bare Ge(100), with buckled dimers (p(2×2)), C atom (in C4H10Al; bonded to 2 H, C and Al; one of 2 alike) of reacted AlEt3 (split into C4H10Al (on Ge) and C2H5 (on Ge)), coverage 0.78 per nm² by PBEsol ΔSCF on r2SCAN+rVV10 geometries (remark: not checked against measurements; other products may be lower) => C 1s binding energy minus that of C with bonds to 2 H, C and Al in triethylaluminium vapour -1.05 eV
Ru(0001)-(2×2) with 0.25 ML of O in hcp sites, C atom (in C12H9Co2O6; bonded to O and Co, and to O and Ru of the surface) of reacted dicobalt hexacarbonyl tert-butylacetylene (split into C12H9Co2O6 (on O and Ru) and H (on Ru)), adsorbate coverage of 0.57 per nm² by r2SCAN ΔSCF on r2SCAN+rVV10 geometries (remark: not checked against measurements; other products may be lower) => core-level C 1s binding-energy shift (relative to C bonded to O and Co in gaseous CCTBA, a mean over 6 such atoms, after adding the adsorbate-free surface's work function) -1.60 eV, initial-state part of the C 1s shift (relative to C bonded to O and Co in gaseous CCTBA, a mean over 6 such atoms, after adding the adsorbate-free surface's work function) 1.05 eV, final-state (screening) part of the C 1s shift (relative to C bonded to O and Co in gaseous CCTBA, a mean over 6 such atoms, after adding the adsorbate-free surface's work function) -2.65 eV
α-cristobalite SiO2(101) with 4.9 single silanols per nm², C atom (in CHCoO2; bonded to H, 2 O and Co) of the adsorbed product of the step O-Co(C5H5)* + HCOOH → O-Co(O2CH)* + CpH (earlier: CoCp2 binds at O-H and loses Cp as CpH), coverage 0.61 per nm² by r2SCAN ΔSCF on r2SCAN+rVV10 geometries (remark: not checked against measurements; the product may have lower forms; less sure, as electrons probably drifted into a level that the hole pulls down) => shift in carbon 1s binding energy from that of carbon bonded to H and 2 O in HCOOH vapour -1.34 eV, final-state effect on the C 1s BE shift, referenced to C bonded to H and 2 O in the gas-phase HCOOH molecule -1.65 eV
hydroxylated α-Al₂O₃(0001) termination with 15.3 μ-OH/nm², C atom (in C4H10AlO2; bonded to H, O and 2 C) of the adsorbed product of the step O-AlMe(OiPr)* + H2O2 → O-Al(OMe)(OiPr)* + H2O (earlier: AlMe2(OiPr) monomer binds at O-H and loses Me as CH4), adsorbate coverage of 0.73 per nm² by PBEsol ΔSCF on r2SCAN+rVV10 geometries (remark: not checked against measurements; the product may have lower forms) => C 1s core-level shift with respect to C bound to H, O and 2 C in gas-phase dimethylaluminum isopropoxide -1.80 eV
hydroxylated anatase TiO₂(001) surface (4.7 terminal OH/nm²), C atom (in C7H20NSi, which has no bond to the surface; bonded to 2 H, N and C; one of 2 alike) of reacted SiMe3(NEt2) (turned into C7H20NSi (with H from the slab, with no bond to the surface)), adsorbate coverage of 0.78 per nm² by HSE06 ΔSCF on r2SCAN+rVV10 geometries (remark: not checked against measurements; the real surface's full reconstruction is left out; other products may be lower) => core-level C 1s binding-energy shift (relative to C bonded to 2 H, N and C in gaseous SiMe3(NEt2)) 1.15 eV
fluorinated monoclinic HfO2(-111), with 18.3 F per nm², C atom (bonded to 2 H, C and S) of intact adsorbed BuSH, coverage 0.76 per nm² by PBEsol ΔSCF on r2SCAN+rVV10 geometries (remark: not checked against measurements; the surface is metastable, as it has a lower form; a bond of the surface opens) => core-level C 1s binding-energy shift (relative to C bonded to 2 H, C and S in gaseous BuSH) -0.10 eV
bare AlN(10-10), C atom (bonded to 3 H and N; one of 8 alike) of intact adsorbed Hf(NMe2)4, coverage 0.59 per nm² by HSE06 ΔSCF on r2SCAN+rVV10 geometries (remark: not checked against measurements; partly dissociated, with a bond stretched by over 18%) => C 1s binding-energy shift relative to gas-phase Hf(NMe2)4 (C bonded to 3 H and N), averaged over 8 atoms of this kind 0.10 eV
bare β-Si3N4(0001), C atom (in C4H9Si; bonded to 3 H and Si) of reacted SiMe4 (split into C4H9Si (on Si) and 3 × H (on N)), coverage 0.67 per nm² by HSE06 ΔSCF on r2SCAN+rVV10 geometries (remark: not checked against measurements; the surface is metastable, as it has a lower form; other products may be lower) => core-level C 1s binding-energy shift (relative to C bonded to 3 H and Si in gaseous SiMe4) 0.08 eV
bare θ-TaN(0001), ending in Ta, C atom (in CH2; bonded to 2 H, and to 3 Ta of the surface) of reacted SiMe3(NMe2) (split into C4H12NSi (on Ta), CH2 (on Ta) and H (on Ta)), coverage 1.12 per nm² by r2SCAN ΔSCF on r2SCAN+rVV10 geometries (remark: not checked against measurements; the surface is metastable, as it has a lower form; other products may be lower) => core-level C 1s binding-energy shift (relative to C bonded to 3 H and Si in gaseous SiMe3(NMe2), after adding the adsorbate-free surface's work function) -1.28 eV, initial-state contribution to ΔEB(C 1s), referred to the vacuum level by adding the adsorbate-free slab's work function, relative to the C site with one Si and 3 H neighbors in (CH3)3SiN(CH3)2(g) 2.45 eV, final-state contribution to the C 1s core-level shift relative to C bonded to 3 H and Si in gas-phase SiMe3(NMe2) (work function of the adsorbate-free surface added) -3.73 eV
adsorbate-free Cu(100), C atom (in C2H5Zn; bonded to 3 H and C) of the adsorbed product of the step ZnEt2 → ZnEt* + Et*, adsorbate coverage of 0.99 per nm² by RPBE ΔSCF on r2SCAN+rVV10 geometries (remark: not checked against measurements; the product may have lower forms) => C 1s core-level shift vs. C bonded to 3 H and C in gaseous DEZ (adsorbate-free surface work function added) -1.48 eV
clean GaAs(110) slab, C atom (bonded to 3 H and C; 2.9 Å above the adsorbate-free surface's top heavy atom; one of 2 alike) of intact adsorbed AlEt3, adsorbate coverage of 0.74 per nm² by PBEsol ΔSCF on r2SCAN+rVV10 geometries (remark: not checked against measurements; partly dissociated, with a bond stretched by over 18%) => C 1s XPS chemical shift vs. C bonded to 3 H and one C in gaseous triethylaluminium -0.86 eV
fluorinated wurtzite ZnO(101̄0) with 11.9 F per nm², C atom (bonded to 2 O and C) of intact adsorbed acetic acid, adsorbate coverage of 0.75 per nm² by HSE06 ΔSCF on r2SCAN+rVV10 geometries (remark: not checked against measurements; the surface is metastable, as it has a lower form; less sure, as electrons probably drifted into a level that the hole pulls down) => chemical shift ΔEb of the carbon 1s binding energy relative to carbon bonded to 2 oxygen atoms and to carbon in AcOH vapour 0.46 eV
bare 4H-polytype SiC(112̄0), C atom (in C2H3O2; bonded to 2 O and C, and to C of the surface) of reacted acetic acid (split into C2H3O2 (on C and Si) and H (on C)), adsorbate coverage of 0.93 per nm² by HSE06 ΔSCF on r2SCAN+rVV10 geometries (remark: not checked against measurements; other products may be lower) => chemical shift ΔEb of the carbon 1s binding energy relative to carbon bonded to 2 oxygen atoms and to carbon in AcOH vapour -1.95 eV
Mo(110)-(2×1) with 0.5 ML of O in threefold hollow sites, C atom (bonded to H, N and 2 C; one of 2 alike) of intact adsorbed SiH3(NiPr2), adsorbate coverage of 0.89 per nm² by r2SCAN ΔSCF on r2SCAN+rVV10 geometries (remark: not checked against measurements; at best metastable, as a reacted form is lower; the hole is probably overscreened in this small cell) => core-level C 1s binding-energy shift (relative to C bonded to H, N and 2 C in gaseous SiH3(NiPr2), after adding the adsorbate-free surface's work function) -0.24 eV
hydroxylated m-ZrO₂(1̄11) slab with 4.5 bridge-bonded OH per nm² of surface, C atom (in C11H24HfN3; bonded to 3 H and N; one of 6 alike) of reacted HfCp(NMe2)3 (turned into C11H24HfN3 (with H from the slab, on O)), adsorbate coverage of 0.75 per nm² by r2SCAN ΔSCF on r2SCAN+rVV10 geometries (remark: not checked against measurements; other products may be lower) => XPS C 1s chemical shift referenced to C bonded to 3 H and one N in gaseous tris(dimethylamido)cyclopentadienylhafnium -0.70 eV, C 1s XPS binding energy shift due to initial-state effects, relative to C attached to 3 H and N in HfCp(NMe2)3 precursor vapor 0.50 eV
4H-SiC(112̄0) with an overlayer of SiO₂, C atom (bonded to 4 Si at 1.81 to 1.91 Å; bonded to the added Si; 2.3 Å into the 4H-SiC from the interface) at Si on C's site (charge +2; 2.6 Å into the 4H-SiC from the interface) in a stack by PBEsol ΔSCF on HSE06 geometries (remark: atoms' shifts narrowly missed their lab check; one small model of the interface; includes a wider rearrangement of the stack; atoms move off their sites; not converged with the cell's size) => ΔEB(C 1s) relative to the mean EB inside the 4H-SiC without the defect 0.71 eV, initial-state part of ΔEB(C 1s) w.r.t. the mean EB of interior sites in 4H-SiC with the defect absent 0.74 eV
adsorbate-free W(110), C atom (in C10H10Hf; bonded to H, 2 C and Hf, and to W of the surface) of reacted HfCp2Me2 (split into C10H10Hf (on W) and 2 × CH3 (on W)), adsorbate coverage of 0.88 per nm² by r2SCAN ΔSCF on r2SCAN+rVV10 geometries (remark: not checked against measurements; other products may be lower) => core-level C 1s binding-energy shift (relative to C bonded to H, 2 C and Hf in gaseous HfCp2Me2, after adding the adsorbate-free surface's work function) -0.56 eV
hydroxylated (010) face of beta-Ga₂O₃ bearing 5.8 terminal and 5.8 bridging OH groups per square nanometer, C atom (in C2H6Al; bonded to 3 H and Al; C-Al 1.99 Å) of the adsorbed product of the step O-H* + AlMe3 → O-AlMe2* + CH4, adsorbate coverage of 0.73 per nm² by r2SCAN ΔSCF on r2SCAN+rVV10 geometries (remark: not checked against measurements; the product may have lower forms) => C 1s BE shift from the vapor-phase AlMe3 value for C with bonds to 3 H and Al -1.54 eV, C 1s core-level shift in the initial-state approximation, referenced to C bonded to 3 H and Al in gaseous Al(CH3)3 -0.32 eV, C 1s CLS final-state contribution (ref. C bonded to 3 H and Al, gaseous TMA) -1.22 eV
a-Ta₂O₅ (4.7 OH/nm²), C atom (in C2H6AlO; bonded to 3 H and C) of the adsorbed product of the step O-AlEt2* + H2O → O-AlEt(OH)* + C2H6 (earlier: AlEt3 monomer binds at O-H and loses Et as C2H6), adsorbate coverage of 0.79 per nm² by HSE06 ΔSCF on r2SCAN+rVV10 geometries (remark: not checked against measurements; one small patch, and a learned potential made the glass; the surface is metastable, as it has a lower form; the product may have lower forms) => C 1s XPS chemical shift vs. C bonded to 3 H and one C in gaseous triethylaluminium -1.22 eV
pristine Si₀.₅Ge₀.₅(100) with buckled dimers in a p(2×2) arrangement, C atom (in C2H5; bonded to 2 H and C, and to Si of the surface) of reacted GaEt3 (split into C4H10Ga (on Ge) and C2H5 (on Si)), adsorbate coverage of 0.82 per nm² by r2SCAN ΔSCF on r2SCAN+rVV10 geometries (remark: not checked against measurements; one random arrangement of the alloy; other products may be lower) => C 1s binding energy shift referenced to C bonded to 2 H, C and Ga in gaseous triethylgallium -0.63 eV, initial-state C 1s shift relative to C bonded to 2 H, C and Ga in triethylgallium vapour 1.06 eV, final-state (screening) part of the C 1s shift (relative to C bonded to 2 H, C and Ga in gaseous GaEt3) -1.69 eV